ScGa4N5 (I-4m2) | PET-OMat-S+D3(BJ) (machine-learned potential) | Voigt–Reuss–Hill shear modulus 77.01 GPa | Young's modulus (Voigt–Reuss–Hill average) 200.1 GPa | elastic stiffness c11 319.6 GPa | elastic stiffness c12 49.72 GPa | elastic stiffness c13 127.0 GPa | elastic stiffness c33 246.2 GPa